First-principles data

At the HISS level, an Au_Hf center in monoclinic hafnium oxide (overall spin moment 1 μB when the defect charge is -4, 0 μB when it is -5) (remark: it has rearranged away from the named sites; one charge is never the lowest (negative U); an unsure charge correction; the host also self-traps holes; such barriers missed their lab check, and real ones can be far lower) shows a Marcus barrier height for hole trapping at the defect with charge -5 of 2.27 eV.
According to HISS, the Pt_Si–Sn_Si complex in diamond cubic silicon (overall spin moment 1 μB when the defect charge is +1, 0 μB when it is 0) (remark: the spin is unsure; such barriers missed their lab check, and real ones can be far lower) has a non-radiative electron-capture barrier by Marcus theory, starting from charge state +1 of 0.90 eV and a Marcus barrier height for hole trapping at the defect with charge 0 of 0.12 eV.
At the HSE06 level, a Cu_Si center in 4H-silicon carbide (space group P6_3mc) (Si_h site, net magnetic moment 3 μB when the charge is 0 and 2 μB when it is -1) (remark: such barriers missed their lab check, and real ones can be far lower) shows a non-radiative electron-capture barrier by Marcus theory, starting from charge state 0 of 2.46 eV, a classical h⁺ capture barrier (CCD curve crossing, q_initial = -1) of 0.99 eV and a Marcus barrier height for hole trapping at the defect with charge -1 of 0.86 eV.
At the HSE06 level, a H_i center in beta-silicon nitride (space group P6_3/m) (total spin moment of 1 μB in the 0 charge state and 0 μB in the -1 charge state, with a metastable structure in the -1 charge state) (remark: one charge is never the lowest (negative U); one vibration describes it poorly; such barriers missed their lab check, and real ones can be far lower) shows a Marcus barrier height for hole trapping at the defect with charge -1 of 0.13 eV.
At the HISS level, a Mg_Si center in alpha-quartz silica (overall spin moment 1 μB when the defect charge is +1, 0 μB when it is 0) (remark: it has rearranged away from the named sites; the same atoms are lower as another defect; the carrier changes its orbital on the way; such barriers missed their lab check, and real ones can be far lower) shows a Marcus barrier height for hole trapping at the defect with charge 0 of 0.00 eV.
At the HSE06 level, a Ga_N center in wurtzite gallium nitride (overall spin moment 3 μB when the defect charge is +1, 2 μB when it is 0) (remark: such barriers missed their lab check, and real ones can be far lower) shows a non-radiative electron-capture barrier by Marcus theory, starting from charge state +1 of 0.11 eV, a classical h⁺ capture barrier (CCD curve crossing, q_initial = 0) of 1.41 eV and a Marcus barrier height for hole trapping at the defect with charge 0 of 1.06 eV.
At the HISS level, a Li_Ga center in beta-gallium oxide (space group C2/m) (Ga site, CN = 4 (O), d_avg = 1.84 Å, M = 3 μB (q = +1), 2 μB (q = 0), metastable at q = 0) (remark: the spin is unsure; such barriers missed their lab check, and real ones can be far lower) shows a non-radiative electron-capture barrier by Marcus theory, starting from charge state +1 of 0.85 eV.